First-principles data

r2SCAN run on MgTiPt2 (P4/mmm) finished: magnitude of the Ti spin magnetic moment with spin-orbit coupling = 0.55 Bohr magnetons
r2SCAN+rVV10 run on MnTeS (No. 156) finished: magnitude of the Mn spin magnetic moment with spin-orbit coupling = 3.38 Bohr magnetons, magnitude of the Te spin magnetic moment with spin-orbit coupling = 0.25 Bohr magnetons, total spin magnetic moment with spin-orbit coupling = 3.11 μB per formula unit
r2SCAN run on AcRhPO (P4/nmm) finished: magnitude of the Rh spin magnetic moment with spin-orbit coupling = 0.28 Bohr magnetons, total spin magnetic moment with spin-orbit coupling = 0.32 μB per formula unit
r2SCAN+rVV10 run on Ba2EuI6 (No. 189) finished: magnitude of the Eu spin magnetic moment with spin-orbit coupling = 6.93 Bohr magnetons, total spin magnetic moment with spin-orbit coupling = 6.98 μB per formula unit
r2SCAN+rVV10 run on Rb2CeSnTe4 (No. 10) finished: magnitude of the Ce spin magnetic moment with spin-orbit coupling = 0.74 Bohr magnetons, total spin magnetic moment with spin-orbit coupling = 0.48 μB per formula unit
r2SCAN+rVV10 run on K2NpSnS4 (No. 10) finished: magnitude of the Np spin magnetic moment with spin-orbit coupling = 2.83 Bohr magnetons
r2SCAN+rVV10 run on SrAg2IrCl8 (P2/m) finished: magnitude of the Ir spin magnetic moment with spin-orbit coupling = 0.20 Bohr magnetons
r2SCAN run on Ta2CoNiIr2Zn2 (No. 115) finished: magnitude of the Co spin magnetic moment with spin-orbit coupling = 1.57 Bohr magnetons, magnitude of the Ni spin magnetic moment with spin-orbit coupling = 0.00 Bohr magnetons, total spin magnetic moment with spin-orbit coupling = 0.00 μB per formula unit
r2SCAN+rVV10 run on PdCrTe6 (No. 2) finished: magnitude of the Cr spin magnetic moment with spin-orbit coupling = 2.80 Bohr magnetons
r2SCAN run on Ba2CaPtO6 (No. 225) finished: magnitude of the Pt spin magnetic moment with spin-orbit coupling = 0.50 Bohr magnetons, magnitude of the O spin magnetic moment with spin-orbit coupling = 0.14 Bohr magnetons, total spin magnetic moment with spin-orbit coupling = 1.63 μB per formula unit
r2SCAN+rVV10 run on NaTl2RuCl6 (No. 225) finished: magnitude of the Ru spin magnetic moment with spin-orbit coupling = 0.71 Bohr magnetons, total spin magnetic moment with spin-orbit coupling = 0.99 μB per formula unit
r2SCAN+U run on Ba2CoReO6 (No. 225) finished: magnitude of the Co spin magnetic moment with spin-orbit coupling = 2.60 Bohr magnetons, magnitude of the Re spin magnetic moment with spin-orbit coupling = 0.39 Bohr magnetons, total spin magnetic moment with spin-orbit coupling = 2.04 μB per formula unit
r2SCAN run on Li2CrPaSe4 (No. 10) finished: magnitude of the Cr spin magnetic moment with spin-orbit coupling = 3.57 Bohr magnetons, magnitude of the Pa spin magnetic moment with spin-orbit coupling = 0.83 Bohr magnetons, total spin magnetic moment with spin-orbit coupling = 4.96 μB per formula unit
r2SCAN run on CeUCu2As2O2 (No. 99) finished: magnitude of the Ce spin magnetic moment with spin-orbit coupling = 0.46 Bohr magnetons, magnitude of the U spin magnetic moment with spin-orbit coupling = 1.51 Bohr magnetons, total spin magnetic moment with spin-orbit coupling = 2.09 μB per formula unit
r2SCAN+U run on Cu4ZnW5O20 (No. 1) finished: magnitude of the Cu spin magnetic moment with spin-orbit coupling = 0.74 Bohr magnetons
r2SCAN run on Na3PaNp3S8 (No. 166) finished: magnitude of the Pa spin magnetic moment with spin-orbit coupling = 0.84 Bohr magnetons, magnitude of the Np spin magnetic moment with spin-orbit coupling = 3.51 Bohr magnetons, total spin magnetic moment with spin-orbit coupling = 12.55 μB per formula unit
r2SCAN run on SrPdIrO6 (No. 163) finished: magnitude of the Ir spin magnetic moment with spin-orbit coupling = 0.98 Bohr magnetons, magnitude of the O spin magnetic moment with spin-orbit coupling = 0.19 Bohr magnetons
r2SCAN run on LiUAsN (P4/nmm) finished: magnitude of the U spin magnetic moment with spin-orbit coupling = 0.90 Bohr magnetons, total spin magnetic moment with spin-orbit coupling = 0.87 μB per formula unit
r2SCAN run on Fe6NiPt5 (No. 71) finished: magnitude of the Fe spin magnetic moment with spin-orbit coupling = 3.22 Bohr magnetons, magnitude of the Ni spin magnetic moment with spin-orbit coupling = 0.84 Bohr magnetons, magnitude of the Pt spin magnetic moment with spin-orbit coupling = 0.39 Bohr magnetons, total spin magnetic moment with spin-orbit coupling = 21.28 μB per formula unit
r2SCAN+U+rVV10 run on GdCrI6 (No. 5) finished: magnitude of the Gd spin magnetic moment with spin-orbit coupling = 6.99 Bohr magnetons, magnitude of the Cr spin magnetic moment with spin-orbit coupling = 3.22 Bohr magnetons, total spin magnetic moment with spin-orbit coupling = 10.00 μB per formula unit
r2SCAN+rVV10 run on K4Pa3ZrTe8 (No. 166) finished: magnitude of the Pa spin magnetic moment with spin-orbit coupling = 1.34 Bohr magnetons, magnitude of the Zr spin magnetic moment with spin-orbit coupling = 0.84 Bohr magnetons
r2SCAN+U run on Cs2RbPuBr6 (No. 14) finished: magnitude of the Pu spin magnetic moment with spin-orbit coupling = 4.64 Bohr magnetons, total spin magnetic moment with spin-orbit coupling = 4.86 μB per formula unit
r2SCAN+rVV10 run on GdScSb (No. 129) finished: magnitude of the Gd spin magnetic moment with spin-orbit coupling = 7.30 Bohr magnetons, magnitude of the Sc spin magnetic moment with spin-orbit coupling = 0.33 Bohr magnetons, total spin magnetic moment with spin-orbit coupling = 0.46 μB per formula unit
r2SCAN+U run on AcVO3 (Imma) finished: magnitude of the V spin magnetic moment with spin-orbit coupling = 1.50 Bohr magnetons